diamond cubic Si (Fd3̄m), Ta interstitial defect (Taᵢ), charge +1, spin 1, about C3v symmetry, nucleus: Si with 4 Si at 2.35 to 2.44 Å and 1 Ta at 2.75 Å, 2.75 Å from the atom with the most spin, mean of 3 alike
functional: r2SCAN on HSE06 geometries
remark: the ground state is unsure; sensitive to the k-mesh
net spin on the atom (in its Voronoi cell): 0.126 electrons